DFT results

| crystal | case | functional | mean O–O distance (defect O to 2 neighbours) [Å] | net spin magnetic moment [Bohr magnetons] |
|---|---|---|---|---|
| monoclinic HfO2 | titanium-oxygen pair (Ti(Hf)–O(i)), q = +2, point group C1 | r2SCAN | 1.468 | 0 |